Computed values

[HSE06] zinc-blende GaAs, point defect Cr(Ga), charge -1, spin 2, about Cs symmetry, nucleus: Cr with 4 As at 2.48 to 2.51 Å, part of the defect and with the most spin (remark: transition-metal guests' couplings missed their lab check; the orbital term is left out, and may be large): ⁵³Cr hyperfine tensor eigenvalue with the smallest absolute value = 6.28 MHz, middle ⁵³Cr hyperfine tensor eigenvalue (ordered by absolute value) = 16.6 MHz, ⁵³Cr principal hyperfine coupling constant (largest in magnitude) = 19.3 MHz, core-polarisation term in a_iso(⁵³Cr) = 50.6 MHz
[r²SCAN+rVV10] 6-cation-layer free-standing (0001) slab of hexagonal wurtzite ZnO (P63mc), 2×2 supercell, 2 OH⁻ adsorbed on the positive surface and as many H⁺ on the negative surface per 36 Å² cell (remark: not checked against measurements): average M–O_3c bond length on the negative polar face = 1.89 Å, Bader charge averaged over O atoms bound to 3 cations on the face with negative polarization charge = -1.25 e, mean bond distance to the cations for 3-coordinate OH on the negatively polarised face = 2.05 Å, mean q_Bader of OH bound to 3 cations (P− surface) = -0.65 e
[r²SCAN+rVV10] bare monoclinic ZrO2(001), etch step *ZrF3 + HF(g) → *ZrF3-F + H (on 1 F) (HF splitting its H-F bond; once the site has reacted with 3 HF), 1.07 nm² cell (remark: other bonds change too; the product isn't quite the equation's; the surface is metastable, as it has a lower form): vibrational zero-point correction to the product energy with respect to the infinitely separated reactants = 0.08 eV
[HSE06] diamond-cubic Ge, (V(Ge)–Bi(Ge)) defect complex, at the measured lattice, charge 0, spin 1/2, about Cs symmetry, nucleus: Ge with 3 Ge at 2.47 to 2.50 Å, with the most spin, mean of 2 alike (remark: probably depends on the cell's size; sensitive to the k-mesh): site spin magnetisation (Voronoi-cell integration) = 0.197 electrons, spin-up minus spin-down s occupation in the atom's PAW sphere = 0.030 electrons, atomic p spin population ρ_p (PAW sphere) = 0.088 electrons